DFT results

## Zr<sub>3</sub>WN<sub>4</sub> [P-6m2, #187]
PET-OMAD-S (machine-learned potential) results
bulk modulus: 257 GPa

## zinkosite (zinc(II) sulfate)
GGA-PBE results
d<sub>max</sub> from Zn to its first coordination shell: 2.332 Å

## Ti<sub>3</sub>VSi<sub>8</sub> [Amm2, #38]
RPBE results
electronic density of states near the Fermi level (within about 0.4 eV): 0.381 states/eV per atom

## α-ditin pyrophosphate [P2<sub>1</sub>/c, #14]
HSE06@PBE results
calculated smallest valence-to-conduction band gap at the same k-point: 4.340 eV

## AgCuSnBi [Pmm2]
PET-OMat-S (machine-learned potential) results
ΔE<sub>f</sub>: 0.08 eV/atom

## Zr3TiO8 [I-42m]
GW (G0W0@PBE) results
calculated band gap: 5.14 eV

## copper(II) sulphide (CuS) [P4<sub>2</sub>/mmc, #131]
LDA results
electronic density of states near the Fermi level (within about 0.2 eV): 0.376 states/eV per atom
mean Fermi velocity ⟨v<sub>F</sub>⟩: 6.468 10⁵ m/s
elastic tensor component C<sub>11</sub>: 129.3 GPa
elastic tensor component C<sub>12</sub>: 43.66 GPa
elastic tensor component C<sub>13</sub>: 89.95 GPa
elastic tensor component C<sub>33</sub>: 229.6 GPa

## CdGeAs<sub>4</sub>O<sub>2</sub> [P-6m2, #187]
GGA-PBEsol results
crystal density: 6.245 g/cm³
average nearest-neighbor distance: 2.498 Å
length of lattice vector a: 3.013 Å
lattice parameter c: 17.48 Å
average of the 3 shortest interatomic distances from the O site: 2.056 Å

## GeBi<sub>2</sub>Sb<sub>2</sub>Te<sub>7</sub> [P-3m1, #164], -2.4% biaxial strain in the (0001) plane
rev-vdW-DF2 results
length of lattice vector a: 4.242 Å
lattice parameter c: 24.40 Å
crystal density: 7.106 g/cm³
average nearest-neighbor distance: 3.034 Å
shortest Bi–neighbor distance in the first coordination shell: 3.054 Å
d<sub>max</sub> from Bi to its first coordination shell: 3.237 Å

## ZrGeSi<sub>4</sub>N<sub>8</sub> [Pm, #6], -2.4% biaxial strain in the (001) plane
GGA-PBE results
CBM effective mass: 0.97 mₑ

## cubic sodium metatantalate
HSE06@PBE results
calculated band gap: 4.07 eV
experiment: NaTaO3 (orthorhombic, Pnma): band gap = 4.1 eV (direct)

## Fe<sub>2</sub>BiAsO<sub>6</sub> [R3, #146], spins ferromagnetic
PBE+U results
net magnetization: 1.00 μB/atom

## Mg<sub>4</sub>ZnO<sub>5</sub> [R-3m, #166]
SevenNet-l3i5 (machine-learned potential) results
ΔE<sub>f</sub>: -2.42 eV/atom

## Al3V3N8 [R-3m], -1.5% biaxial strain in the (0001) plane
GGA-PBE results
length of lattice vector a: 5.729 Å
lattice parameter c: 14.26 Å
crystal density: 4.250 g/cm³
average nearest-neighbor distance: 1.872 Å
shortest N–neighbor distance in the first coordination shell: 1.828 Å
d<sub>max</sub> from N to its first coordination shell: 2.020 Å

## HfSnTe4 [I-4, #82]
GGA-PBE results
remark: doubtful: the gap is so narrow that the bands may be inverted
CBM effective mass: 0.61 mₑ

## ZnCdP<sub>2</sub>S<sub>6</sub>, sheet, -2% biaxial strain in its plane
GGA-PBE results
EA: 3.83 eV